Q: What does GGA-PBEsol give for Ba3GaO (space group Pm-3m, cubic)?
A: The electronic density of states near the Fermi level (within about 0.2 eV) is 0.940 states/eV per atom, the Hill-averaged shear modulus GH is 17.72 GPa, the Young's modulus (Voigt–Reuss–Hill average) is 45.82 GPa, the stiffness matrix element C11 is 62.21 GPa, the stiffness matrix element C12 is 24.26 GPa and the stiffness matrix element C44 is 16.93 GPa.

Q: What does r2SCANh give for B2Al4P5As (space group P3m1, trigonal) ((0001)-plane biaxial strain: -0.75%)?
A: The calculated bandgap energy is 1.3 eV.

Q: What does HSE06+BSE give for SrBi2Sc2O7 (space group R32, rhombohedral)?
A: The exciton binding energy (lowest direct state) is 0.821 eV, the first bright exciton energy EX is 3.952 eV and the index of refraction n at a wavelength of 589 nm accounting for electron-hole attraction is 2.093.

Task: estimate the PET-OMAD-S (machine-learned potential) result for Ca2LuWO6 (space group C2/m, monoclinic).
Answer: Hill-averaged shear modulus GH 39.16 GPa, Young's modulus (Voigt–Reuss–Hill average) 107.6 GPa, Poisson's ratio (Voigt–Reuss–Hill average) 0.374, vL (polycrystal) 5.281 km s⁻¹, transverse elastic wave velocity in the polycrystal 2.370 km s⁻¹ and elastic Debye temperature θD 340.8 K

Q: What does r2SCAN meta-GGA give for Mg2Zn2Se3Te (space group Cm, monoclinic)?
A: The density is 5.009 g cm⁻³, the nearest-neighbor distance averaged over all atoms is 2.529 angstrom, the unit-cell edge length a is 13.75 angstrom, the cell parameter along the b axis is 3.927 angstrom, the c-axis length is 6.886 angstrom and the lattice angle β of the conventional cell is 104.1 deg.

Task: estimate the r2SCAN meta-GGA result for ordered ZnS0.8Se0.2 (space group I-4, tetragonal).
Answer: formation enthalpy -1.0 eV atom⁻¹

Task: estimate the MACE-MPA-0 (machine-learned potential) result for Rh2CoAl4 (space group R-3m, rhombohedral).
Answer: lowest q = 0 optical phonon frequency ν_opt (minus sign if imaginary) 105.2 cm^-1

Task: estimate the r2SCAN meta-GGA result for hcp Sc.
Answer: electronic density of states near the Fermi level (within about 0.4 eV) 1.687 states/eV per atom, ħω_p (directional average) 3.781 eV, ħω_p,ab 3.073 eV, unscreened plasma frequency along c 4.899 eV, ρ × λ (directional average) 9.112 10⁻¹⁶ Ω m² and resistivity–mean free path product in the basal plane 15.03 10⁻¹⁶ Ω m²

Q: What does AM05 give for HfIr (space group P4/mmm, tetragonal)?
A: The electronic density of states near the Fermi level (within about 0.2 eV) is 0.745 states/eV per atom and the Fermi-surface average of vF is 5.197 10⁵ m/s.

Task: estimate the GGA-PBEsol result for SrCa2Zn2P4 (space group C2/m, monoclinic).
Answer: atomic volume 21 Å³/atom

Q: What does HSE06 hybrid DFT give for changchengite (IrBiS)?
A: The maximum zone-centre phonon frequency ω_max of the modelled cell is 343.5 cm^-1.

Task: estimate the HSE06 hybrid DFT result for Ir4Bi4TeSe3 (space group R3, rhombohedral).
Answer: atomic volume 21 Å³/atom

Task: estimate the v2-sregTM result for WTlOBr4 (space group C2/m) (-0.8% biaxial strain in the (100) plane).
Answer: electronic density of states near the Fermi level (within about 0.2 eV) 0.879 states/eV per atom

Q: What does r2SCAN meta-GGA give for Si2CN4 (space group Aea2, orthorhombic) ((001)-plane biaxial strain: +1%)?
A: The atomic volume is 13 Å³/atom.

Task: estimate the r2SCAN meta-GGA result for Cd2Hg3Zn3Te8 (space group P3m1, trigonal).
Answer: atomic volume 33 Å³/atom

Q: What does optB88-vdW give for MgSc3O (space group Pm-3m, cubic) ([110]–[001] shear strain: +1.5%)?
A: The electronic density of states near the Fermi level (within about 0.2 eV) is 0.552 states/eV per atom, the energy relative to the unstrained structure is 0.910 meV per atom and the shear stress τ is 1.053 GPa.

Task: estimate the optB88-vdW result for HfZrGe2As2 (space group P4mm, tetragonal).
Answer: atomic volume 19 Å³/atom

Task: estimate the HSE06 hybrid DFT result for InGaAlN3 (space group Cm, monoclinic).
Answer: calculated direct band gap 2.444 eV

Task: estimate the r2SCAN meta-GGA result for PNO (space group P32, trigonal).
Answer: atomic volume 11 Å³/atom

Q: What does HSE06 hybrid DFT give for TiCoIrSn (space group I-4m2, tetragonal)?
A: The atomic volume is 15 Å³/atom.

Q: What does PET-OMat-S (machine-learned potential) give for Ba2Sb3AsBi2 (space group P1)?
A: The Hill-averaged shear modulus GH is 8.54 GPa, the Young's modulus (Voigt–Reuss–Hill average) is 22.98 GPa, the maximum zone-centre phonon frequency ω_max of the modelled cell is 178.0 cm^-1, the energy relative to the composition-weighted average of BaAs2Bi and BaSb2Bi in their C2/m forms is 5.350 meV per atom, the Poisson's ratio (Voigt–Reuss–Hill average) is 0.346 and the vL (polycrystal) is 2.380 km s⁻¹.

Task: estimate the r2SCAN meta-GGA result for Al6As5Sb (space group P3m1, trigonal) ((0001)-plane biaxial strain: -1.5%).
Answer: energy relative to the unstrained structure 5.599 meV per atom and average of the two in-plane principal stresses (tension taken as positive) -2.547 GPa

Task: estimate the HISS result for La4C3 (space group I-43d, cubic).
Answer: atomic volume 22 Å³/atom

Task: estimate the HSE06 hybrid DFT result for Hg2InAlI4 (space group P1, triclinic) ((001)-plane biaxial strain: +2.25%, cell clamped out of plane) (remark: without LO-TO splitting).
Answer: top zone-centre optical mode 337 cm^-1